First-principles data

At the DFT-PBEsol level, Pa15GeN16 [Im-3m] shows a formation energy per atom of -1.59 eV/atom.
According to DFT-r2SCAN, Ge2OsSi21O48 [P1] has a formation energy per atom of -2.78 eV/atom.
According to r2SCAN+U, Mg2Mn3O8 [P63mc] has a formation energy per atom of -2.25 eV/atom.
According to r2SCAN+rVV10, Zr3Cd4 [I4/mmm] has a formation energy per atom of -0.15 eV/atom.
At the DFT-r2SCAN level, AuAl7W12O48 [P1] shows a formation energy per atom of -2.44 eV/atom.
According to r2SCAN+rVV10, ThTaN3 [Pnma] has a formation energy per atom of -1.78 eV/atom.
According to DFT-r2SCAN, LiSr4B3N6 [Im-3m] has a formation energy per atom of -1.28 eV/atom.
According to DFT-r2SCAN, YUPt6 [P4/mmm] has a formation energy per atom of -0.99 eV/atom.